Calculated properties

We ran r2SCAN+rVV10 on a shorted capacitor of polar (Pca21) ZrO2 (001) between Mo(110) electrodes (8 cation planes thick, bcc Mo strained to fit the film, abrupt single-domain model, polarization counted from cubic fluorite, with 1/2 O removed and 1/2 F added for each outermost cation at its top interface, polarized toward the top interface, at the interface that the polarization points toward) (remark: not checked against measurements) and found that its interfacial O–Mo contact density (O in the film, Mo in the electrode) is 5.0 per nm², its minimum distance between O in the film and Mo in the electrode is 2.14 Å, its ⟨d⟩ of O(film)–Mo(electrode) contacts is 2.18 Å, its interfacial F–Mo contact density (F in the film, Mo in the electrode) is 2.5 per nm², its minimum distance between F in the film and Mo in the electrode is 2.24 Å and its ⟨d⟩ of F(film)–Mo(electrode) contacts is 2.30 Å. We ran TASK on r2SCAN+rVV10 geometries on 2H-stacked MoS2 (P63/mmc) in which fluorine substitutes for 1% of the sulfur atoms (impurity density 3.7×10²⁰ cm⁻³) (bulk layered crystal, periodic array of neutral dopants, at the undoped r2SCAN+rVV10 lattice, site symmetry m, no spin-orbit coupling) (remark: not checked against measurements; another form is close in energy, and other methods may prefer it) and found that its theoretical mean energy of the second-lowest majority-spin in-gap impurity band relative to the VBM is 1.17 eV, its theoretical second-lowest majority-spin in-gap impurity band bottom above the VBM is 1.08 eV, its theoretical upper edge of the second-lowest majority-spin in-gap impurity band relative to the VBM is 1.22 eV, its filling of the second-lowest spin-majority impurity band within the gap is 0.0 %, its F weight of the second-lowest majority-spin in-gap impurity band is 3 % and its contribution of the neighbors of F to the second-lowest majority-spin impurity band in the gap is 47 %. When a Nb substitutional on Zr adjacent to a Cl substitutional on O in monoclinic ZrO2 (space group P2_1/c, monoclinic) (charge -1, spin 1/2, on the O site with 3 Zr at a mean 2.09 Å, about C1 symmetry, nucleus: Nb with 6 O at 2.12 to 2.34 Å and 1 Cl at 2.39 Å, part of the defect and with the most spin) is calculated with PBEsol on HSE06 geometries (remark: transition-metal guests' couplings missed their lab check; much of the isotropic part may be the PAW potential's error; the PAW potential put a test molecule's isotropic part far off; the orbital term is left out, and may be large), the ⁹³Nb isotropic hyperfine coupling constant is -148 MHz. We ran DFT (r2SCAN) on substitutional Cl on an Si site at the coincidence interface between Pnma NiSi(010) and Ta-terminated WC-type TaN(0001) (substituting on the most open Si site, one solute atom per 1.42 nm², matched at 5:19 surface cells, rotated by 7.4°, TaN strained by 3.5% and -3%) (remark: not checked against measurements; an idealized interface, with no sites tried inside the TaN) and found that its E_seg relative to a substitutional site in bulk NiSi (negative if bound) is -1.39 eV. When a Si atom (in Cl2Si; bonded to 2 Cl, and to 3 O of the surface) of the adsorbed product of the step SiCl3* → SiCl2* + Cl* (earlier: Si2Cl6 dissociates at its bond to SiCl3; SiCl3 = trichlorosilyl) on bare α-Al2O3(0001) (coverage 0.73 per nm²) is calculated with r2SCAN ΔSCF on r2SCAN+rVV10 geometries (remark: not checked against measurements; the product may have lower forms), the initial-state contribution to the Si 2p3/2 core-level shift relative to Si bonded to 3 Cl and Si in gas-phase Si2Cl6 is 0.53 eV. We ran LAK on r2SCAN geometries on an O atom (bonded to 2 Ga and 1 Zn at 1.83 to 1.91 Å) (the higher in coupling of 2 such) in amorphous Ga-Zn-O with Ga:Zn = 5:1 (defect-free, quenched sample 6) (remark: such values missed their lab check; a learned potential made the glass) and found that its ¹⁷O quadrupolar coupling constant C_Q is 4.74 MHz. When the gas-phase ligand exchange NbH3Cp2 + AlCl3 → NbH3CpCl + AlCpCl2 is calculated with ωB97X-D3(BJ), the S(TS) − ΣS(isolated starting reactants) at 298 K and 1 bar for step 2 of 2 on the singlet path is -175.8 J/(mol K) and the ΔE_ZPE (separated reactants → transition state of singlet step 2 of 2) is 2.4 kJ mol⁻¹. When a Te substitutional on O in cubic In2O3 (net spin 1 μB at charge +3 and 0 μB at charge +2, in a metastable form at charge +3) is calculated with DFT (r2SCAN) (remark: it has rearranged away from the named sites; one charge is never the lowest (negative U); from an extrapolated curve; such barriers missed their lab check, and real ones can be far lower), the Marcus-theory energy barrier to electron capture, initial charge +3 is 0.13 eV.